Computed values

amorphous InGaZnO4 cooled from the melt at 270 K/ps, In atom (bonded to 5 O; to 6 O without the defect; 2.97 Å from the defect) at an O vacancy (charge +2; the missing O was bonded to 2 In, 1 Ga and 1 Zn; nearest metals In at 2.3 Å, Zn at 2.5 Å, In at 3.0 Å, Ga at 3.3 Å and Ga at 3.4 Å) | r2SCAN (remark: such values missed their lab check, which had only other elements; a learned potential made the glass; includes a lasting rearrangement of the glass) | quadrupole coupling C_Q of ¹¹⁵In -134 MHz | field-gradient asymmetry η 0.64